Calculated properties

Q: What does r2SCAN with spin–orbit coupling give for C10H22Cl6Ga2Se2 (space group P-1, No. 2)?
A: The valence spin splitting is 0.00 meV, the valence spin splitting coefficient α is 0.00 eV Å, the conduction spin splitting is 0.00 meV and the conduction spin splitting coefficient α is 0.00 eV Å.

Task: estimate the r2SCAN with spin–orbit coupling result for RaSr2Y6O12 (space group P-6, No. 174).
Answer: valence spin splitting 0.00 meV and conduction spin splitting 0.00 meV

Task: estimate the r2SCAN with spin–orbit coupling result for Hf2ON2 (space group P1, No. 1).
Answer: valence spin splitting 25 meV, conduction spin splitting 0.00 meV and conduction spin splitting coefficient α 0.05 eV Å

Task: estimate the r2SCAN with spin–orbit coupling result for MgTeO3 (space group Pnma, No. 62).
Answer: valence spin splitting 0.00 meV, valence spin splitting coefficient α 0.00 eV Å, conduction spin splitting 0.00 meV and conduction spin splitting coefficient α 0.00 eV Å

Q: What does r2SCAN with spin–orbit coupling give for Ba2GeSi3O10 (space group P2_1, No. 4)?
A: The valence spin splitting is 3 meV and the conduction spin splitting is 0.00 meV.

Q: What does r2SCAN with spin–orbit coupling give for LiCO2Br (space group Pmmn, No. 59)?
A: The valence spin splitting is 0.00 meV, the valence spin splitting coefficient α is 0.00 eV Å, the conduction spin splitting is 0.00 meV and the conduction spin splitting coefficient α is 0.00 eV Å.

Q: What does r2SCAN with spin–orbit coupling give for La2Al4O9 (space group Pbam)?
A: The valence spin splitting is 0.00 meV, the valence spin splitting coefficient α is 0.00 eV Å, the conduction spin splitting is 0.00 meV and the conduction spin splitting coefficient α is 0.00 eV Å.

Task: estimate the r2SCAN with spin–orbit coupling result for PbO (space group I4/m, No. 87).
Answer: valence spin splitting 0.00 meV, valence spin splitting coefficient α 0.00 eV Å, conduction spin splitting 0.00 meV and conduction spin splitting coefficient α 0.00 eV Å

Task: estimate the r2SCAN with spin–orbit coupling result for K4NiP2S8 (space group P-1, No. 2).
Answer: valence spin splitting 0.00 meV, valence spin splitting coefficient α 0.00 eV Å, conduction spin splitting 0.00 meV and conduction spin splitting coefficient α 0.00 eV Å

Task: estimate the r2SCAN with spin–orbit coupling result for RbYGeS3 (space group P2_1/m, No. 11).
Answer: valence spin splitting 0.00 meV, valence spin splitting coefficient α 0.00 eV Å, conduction spin splitting 0.00 meV and conduction spin splitting coefficient α 0.00 eV Å

Q: What does r2SCAN with spin–orbit coupling give for KBa2RhH8 (space group P-3m1, No. 164)?
A: The valence spin splitting is 0.00 meV, the valence spin splitting coefficient α is 0.00 eV Å, the conduction spin splitting is 0.00 meV and the conduction spin splitting coefficient α is 0.00 eV Å.

Q: What does r2SCAN with spin–orbit coupling give for PbLuCuSe3 (space group Cmcm, No. 63)?
A: The valence spin splitting is 0.00 meV, the valence spin splitting coefficient α is 0.00 eV Å, the conduction spin splitting is 0.00 meV and the conduction spin splitting coefficient α is 0.00 eV Å.

Task: estimate the r2SCAN with spin–orbit coupling result for Ba4CaZr5O15 (space group Cmmm, No. 65).
Answer: valence spin splitting 0.00 meV, valence spin splitting coefficient α 0.00 eV Å, conduction split off energy 0.080 eV, conduction spin splitting 0.00 meV and conduction spin splitting coefficient α 0.00 eV Å

Q: What does r2SCAN with spin–orbit coupling give for BiGeF5 (space group P1, No. 1)?
A: The valence spin splitting is 0.00 meV, the conduction spin splitting is 260 meV and the conduction spin splitting coefficient α is 0.94 eV Å.

Task: estimate the r2SCAN with spin–orbit coupling result for Sr2Mg3F10 (space group C2/m, No. 12).
Answer: valence spin splitting 0.00 meV, valence spin splitting coefficient α 0.00 eV Å, conduction spin splitting 0.00 meV and conduction spin splitting coefficient α 0.00 eV Å

Q: What does r2SCAN with spin–orbit coupling give for Cd2OS (space group I-42d)?
A: The valence spin splitting is 0.00 meV and the conduction spin splitting is 0.00 meV.

Q: What does r2SCAN with spin–orbit coupling give for Na2SrCaCl6 (space group R3)?
A: The valence spin splitting is 0.00 meV and the conduction spin splitting is 0.00 meV.

Task: estimate the r2SCAN with spin–orbit coupling result for Cs2K2ZnSb2 (space group R-3m, No. 166).
Answer: valence spin splitting 0.00 meV, valence spin splitting coefficient α 0.00 eV Å, conduction spin splitting 0.00 meV and conduction spin splitting coefficient α 0.00 eV Å

Q: What does r2SCAN with spin–orbit coupling give for InNb(PO4)2(SO4) (space group Cc, No. 9)?
A: The valence spin splitting is 1 meV and the conduction spin splitting is 0.00 meV.

Q: What does r2SCAN with spin–orbit coupling give for CsTlCu2I4 (space group I222, No. 23)?
A: The valence spin splitting is 98 meV, the conduction spin splitting is 250 meV and the conduction spin splitting coefficient α is 1.2 eV Å.

Q: What does r2SCAN with spin–orbit coupling give for La3Mg2TaO9 (space group P2_1/c, No. 14)?
A: The valence spin splitting is 0.00 meV, the valence spin splitting coefficient α is 0.00 eV Å, the conduction spin splitting is 0.00 meV and the conduction spin splitting coefficient α is 0.00 eV Å.

Task: estimate the r2SCAN with spin–orbit coupling result for Na4B2O5 (space group C2/c, No. 15).
Answer: valence spin splitting 0.00 meV, valence spin splitting coefficient α 0.00 eV Å, conduction spin splitting 0.00 meV and conduction spin splitting coefficient α 0.00 eV Å

Task: estimate the r2SCAN with spin–orbit coupling result for C10H12CdN10O12 (space group P-1).
Answer: valence spin splitting 0.00 meV, valence spin splitting coefficient α 0.00 eV Å, conduction spin splitting 0.00 meV and conduction spin splitting coefficient α 0.00 eV Å

Task: estimate the r2SCAN with spin–orbit coupling result for La5Y3O12 (space group I212121).
Answer: valence spin splitting 0.00 meV, valence spin splitting coefficient α 0.05 eV Å and conduction spin splitting 0.00 meV

Q: What does r2SCAN with spin–orbit coupling give for Na2(NH3)H2 (space group Cm, No. 8)?
A: The valence spin splitting is 0.00 meV and the conduction spin splitting is 1 meV.

Task: estimate the r2SCAN with spin–orbit coupling result for Cs2KScF6 (space group Fm-3m, No. 225).
Answer: valence spin splitting 0.00 meV, valence spin splitting coefficient α 0.00 eV Å, conduction spin splitting 0.00 meV and conduction spin splitting coefficient α 0.00 eV Å

Task: estimate the r2SCAN with spin–orbit coupling result for KNaLiBr3 (space group P2_1/m, No. 11).
Answer: valence spin splitting 0.00 meV, valence spin splitting coefficient α 0.00 eV Å, conduction spin splitting 0.00 meV and conduction spin splitting coefficient α 0.00 eV Å

Task: estimate the r2SCAN with spin–orbit coupling result for LaGaSe3 (space group C2/m, No. 12).
Answer: valence spin splitting 0.00 meV, valence spin splitting coefficient α 0.00 eV Å, conduction spin splitting 0.00 meV and conduction spin splitting coefficient α 0.00 eV Å

Q: What does r2SCAN with spin–orbit coupling give for Cs2PdBr3F (space group Amm2, No. 38)?
A: The valence spin splitting is 11 meV, the valence spin splitting coefficient α is 0.10 eV Å and the conduction spin splitting is 0.00 meV.

Task: estimate the r2SCAN with spin–orbit coupling result for Rb4TlI5 (space group Immm, No. 71).
Answer: valence spin splitting 0.00 meV, valence spin splitting coefficient α 0.00 eV Å, conduction spin splitting 0.00 meV and conduction spin splitting coefficient α 0.00 eV Å

Task: estimate the r2SCAN with spin–orbit coupling result for Ba2Lu2O5 (space group P4/mmm, No. 123).
Answer: valence spin splitting 0.00 meV, valence spin splitting coefficient α 0.00 eV Å, conduction spin splitting 0.00 meV and conduction spin splitting coefficient α 0.00 eV Å

Q: What does r2SCAN with spin–orbit coupling give for C9H21AuBr5P (space group Cc, No. 9)?
A: The valence spin splitting is 6 meV, the valence spin splitting coefficient α is 0.08 eV Å and the conduction spin splitting is 1 meV.